Calculated properties

crystal & symmetry & method & average volume per atom [Å³ per atom] \\
\hline
TaMo2 & Cmcm & OFR2 & 16 \\